Within a mean-field microkinetic model on optB88-vdW//rev-vdW-DF2 (worse than guessing on published processes), thermal ALD of RuAl on Al/Ru-terminated RuAl(110) from RuCp2, then AlH(CH3)2 (doses: 10 Pa for 2 s then 100 Pa for 10 s, with 5 s purges) (remark: this model missed its lab check; the model has no sink for the precursor's carbon, so any that stays limits growth; no growth of RuAl, with solid C favoured; that may be false, as this functional puts deposition too far uphill; not yet steady) is found to have a net Al gain per ALD cycle at a substrate temperature of 300 °C of 0.0098 atoms/nm² and a net Ru gain per ALD cycle at a substrate temperature of 300 °C of 0.00 atoms/nm². Within a mean-field microkinetic model on optB88-vdW//rev-vdW-DF2 (worse than guessing on published processes), thermal ALD of CuAl on Al/Cu-terminated η2-CuAl(001) (axes b < c < a) from [CuCl]3, then Al(CH3)3 (doses: 10 Pa for 2 s then 100 Pa for 10 s, with 5 s purges) (remark: this model missed its lab check; growth may be false or begin too cold, as the functionals may put it too far downhill; growth from the precursor alone may be false; saturation is unsure, as dense layers rebuild the surface; no growth of CuAl, with solid C favoured; not yet steady; a gap in growth may be false, as a full layer can jam in the model) is found to have a net Al gain per ALD cycle at a substrate temperature of 300 °C of 0.011 atoms/nm² and a net Cu gain per ALD cycle at a substrate temperature of 300 °C of 0.00 atoms/nm².